{"compound": "amorphous In-Zn oxide (In:Zn = 2:1)", "system": "O atom (of a hydroxyl; neighbours In at 2.21 Å (which has 6 O), In at 2.27 Å (5 O); H at 0.970 Å; 0.97 Å from the defect) at interstitial H (charge -1; as a hydroxyl; nearest metals Zn at 2.3 Å, In at 2.5 Å, In at 2.7 Å, In at 2.8 Å and In at 2.9 Å)", "method": "DFT (r2SCAN)", "remark": "not checked against measurements; a learned potential made the glass; it may ionize in a larger cell; metals trap two of the electrons, and in HSE06 such forms are almost never as stable as charge +1; without the cell's charged background, about 0.2 eV higher per unit of positive charge; with the core hole its sign may differ", "initial-state O 1s binding energy relative to the average for oxygen in the defect-free film [eV]": 0.44, "change in the atom's initial-state O 1s binding energy on introducing the defect [eV]": 0.28}
{"compound": "amorphous In-Ga-Zn-O (In:Ga:Zn = 2:3:1)", "system": "O atom (bonded to 3 Ga; 3.09 Å from the defect) at an O vacancy with one H 2.1 Å away (charge -1; as H on metal; the missing O was bonded to 1 In and 2 Ga; the metals nearest to the vacant site are Ga at 1.6 Å, Ga at 1.6 Å, In at 2.3 Å, Ga at 3.5 Å and Ga at 3.8 Å)", "method": "DFT (r2SCAN)", "remark": "not checked against measurements; a learned potential made the glass; metals trap two of the electrons, and in HSE06 such forms are almost never as stable as charge +1; without the cell's charged background, about 0.2 eV higher per unit of positive charge; with the core hole its sign may differ", "initial-state O 1s binding energy relative to the average for oxygen in the defect-free film [eV]": -0.16, "change in the atom's initial-state O 1s binding energy on introducing the defect [eV]": -0.15}
{"compound": "amorphous In-Ga-Zn-O (In:Ga:Zn = 2:1:3)", "system": "O atom (bonded to 1 In and 3 Zn; 2.86 Å from the defect) at an O vacancy (charge +2; the missing O was bonded to 1 In, 1 Ga and 2 Zn; nearest metals Zn at 2.1 Å, Zn at 2.3 Å, In at 2.4 Å, Ga at 2.4 Å and Zn at 3.3 Å)", "method": "DFT (r2SCAN)", "remark": "not checked against measurements; a learned potential made the glass; without the cell's charged background, about 0.2 eV higher per unit of positive charge; with the core hole its sign may differ", "initial-state O 1s binding energy relative to the average for oxygen in the defect-free film [eV]": 0.17, "change in the atom's initial-state O 1s binding energy on introducing the defect [eV]": 0.33}
{"compound": "amorphous In-Zn oxide (In:Zn = 1:2)", "system": "O atom (bonded to 1 In and 3 Zn; 3.52 Å from the defect) at interstitial H (charge +1; as a hydroxyl; nearest metals Zn at 2.4 Å, Zn at 2.4 Å, Zn at 2.5 Å, Zn at 2.6 Å and In at 2.6 Å)", "method": "DFT (r2SCAN)", "remark": "not checked against measurements; a learned potential made the glass; without the cell's charged background, about 0.2 eV higher per unit of positive charge; with the core hole its sign may differ", "initial-state O 1s binding energy relative to the average for oxygen in the defect-free film [eV]": 0.29, "change in the atom's initial-state O 1s binding energy on introducing the defect [eV]": 0.09}
{"compound": "amorphous Ga-Zn oxide (Ga:Zn = 2:1)", "system": "O atom (bonded to 1 Ga and 2 Zn; 3.23 Å from the defect) at an O vacancy (charge +2; the missing O was bonded to 3 Ga; nearest metals Ga at 1.7 Å, Ga at 1.9 Å, Ga at 2.5 Å, Ga at 3.3 Å and Zn at 3.3 Å)", "method": "DFT (r2SCAN)", "remark": "not checked against measurements; a learned potential made the glass; includes a lasting rearrangement of the glass; without the cell's charged background, about 0.2 eV higher per unit of positive charge; with the core hole its sign may differ", "initial-state O 1s binding energy relative to the average for oxygen in the defect-free film [eV]": 0.34, "change in the atom's initial-state O 1s binding energy on introducing the defect [eV]": 0.79}
{"compound": "amorphous In-Ga-Zn-O (In:Ga:Zn = 5:1:6)", "system": "O atom (neighbours Zn at 1.94 Å (which has 4 O), Zn at 1.94 Å (4 O), In at 2.14 Å (6 O); 3.61 Å from the defect) at an O vacancy (charge 0; the missing O was bonded to 1 In and 3 Zn; nearest metals In at 1.8 Å, Zn at 1.9 Å, Zn at 2.1 Å, Zn at 2.7 Å and Zn at 3.7 Å)", "method": "DFT (r2SCAN)", "remark": "not checked against measurements; a learned potential made the glass; with the core hole its sign may differ", "initial-state O 1s binding energy relative to the average for oxygen in the defect-free film [eV]": -0.03, "change in the atom's initial-state O 1s binding energy on introducing the defect [eV]": -0.50}
{"compound": "amorphous In-Ga-Zn-O (In:Ga:Zn = 4:2:3)", "system": "O atom (bonded to 2 In and 1 Ga; 2.58 Å from the defect) at an O vacancy with one H 2.2 Å away (charge -1; as H on metal; the missing O was bonded to 1 In, 1 Ga and 2 Zn; the metals nearest to the vacant site are Zn at 1.4 Å, Ga at 1.5 Å, Zn at 2.0 Å, In at 2.4 Å and Zn at 3.4 Å)", "method": "DFT (r2SCAN)", "remark": "not checked against measurements; a learned potential made the glass; it may ionize in a larger cell; metals trap two of the electrons, and in HSE06 such forms are almost never as stable as charge +1; without the cell's charged background, about 0.2 eV higher per unit of positive charge; with the core hole its sign may differ", "initial-state O 1s binding energy relative to the average for oxygen in the defect-free film [eV]": -0.16, "change in the atom's initial-state O 1s binding energy on introducing the defect [eV]": 0.04}
{"compound": "amorphous In-Ga-Zn-O (In:Ga:Zn = 1:2:1)", "system": "O atom (bonded to 3 Ga; 2.85 Å from the defect) at interstitial H (charge +1; as a hydroxyl; nearest metals Ga at 2.3 Å, Ga at 2.4 Å, In at 2.8 Å, Ga at 2.9 Å and In at 3.0 Å)", "method": "DFT (r2SCAN)", "remark": "not checked against measurements; a learned potential made the glass; includes a lasting rearrangement of the glass; without the cell's charged background, about 0.2 eV higher per unit of positive charge; with the core hole its sign may differ", "initial-state O 1s binding energy relative to the average for oxygen in the defect-free film [eV]": 0.14, "change in the atom's initial-state O 1s binding energy on introducing the defect [eV]": 0.19}